{"compound": "rubidium manganese bromide (RbMnBr3)", "space_group": "No. 63", "method": "r²SCAN with spin-orbit coupling in second variation", "orbital magnetic moment of the most magnetic atom (r2SCAN) [Bohr magnetons]": 0.008}
{"compound": "cubic CrKRb2F6", "method": "r²SCAN with spin-orbit coupling in second variation", "orbital magnetic moment of the most magnetic atom (r2SCAN) [Bohr magnetons]": -0.025}
{"compound": "τ-manganese aluminum", "method": "r²SCAN with spin-orbit coupling in second variation", "orbital magnetic moment of the most magnetic atom (r2SCAN) [Bohr magnetons]": 0.007}
{"compound": "Sr2FeOsO6", "space_group": "I4/m", "method": "r²SCAN with spin-orbit coupling in second variation", "orbital magnetic moment of the most magnetic atom (r2SCAN) [Bohr magnetons]": 0.045}
{"compound": "L10 CoPt", "space_group": "P4/mmm", "method": "r²SCAN with spin-orbit coupling in second variation", "orbital magnetic moment of the most magnetic atom (r2SCAN) [Bohr magnetons]": 0.101}
{"compound": "LiMnTe2", "space_group": "P-3m1", "method": "r²SCAN with spin-orbit coupling in second variation", "orbital magnetic moment of the most magnetic atom (r2SCAN) [Bohr magnetons]": 0.047}
{"compound": "Li3Cr3Te4I4", "space_group": "R3m", "method": "r²SCAN with spin-orbit coupling in second variation", "orbital magnetic moment of the most magnetic atom (r2SCAN) [Bohr magnetons]": 0.030}
{"compound": "AlIrNiFe2", "space_group": "No. 107", "method": "r²SCAN with spin-orbit coupling in second variation", "orbital magnetic moment of the most magnetic atom (r2SCAN) [Bohr magnetons]": 0.040}